Computed values

Crystal & System & Method & Remark & log10(r$_{net}$ / s⁻¹) per site at 150 °C, competing reactions neglected & log10(r$_{net}$ / s⁻¹) per site at 250 °C, competing reactions neglected & log10(r$_{net}$ / s⁻¹) per site at 350 °C, competing reactions neglected \\
\hline
amorphous HfO2 with 6.7 OH per nm² & reaction O-H* + GaCl3 → O-GaCl2* + HCl at a full inhibitor layer of aniline (bound by aniline + OH* → C6H6N* + H2O; 4.2 per nm²), less one molecule per cell,, 1.19 nm² cell, gas at 10 Pa & transition-state theory on optB88-vdW//r2SCAN+rVV10 & not checked against measurements; one patch of a glass that a learned potential made; with estimated vibrations & 4.2 & 4.0 & 3.6 \\
a-SiO$_2$ with an OH site density of 4.1 sites/nm² & reaction [C2F3O2]* + HfCp(NMe2)3 → NMe2* + [C2F3O2]Hf(C5H5)(NMe2)2 (HfCp(NMe2)3 = (cyclopentadienyl)tris(dimethylamido)hafnium) at a full inhibitor layer of CF3COOH (bound by CF3COOH + OH* → C2O2F3* + H2O; 3.4 per nm²), less one molecule per cell,, 1.45 nm² cell, gas at 10 Pa & transition-state theory on optB88-vdW//r2SCAN+rVV10 & not checked against measurements; one patch of a glass that a learned potential made; the slab has a lower form; with estimated vibrations & -10.0 & -8.8 & -8.0 \\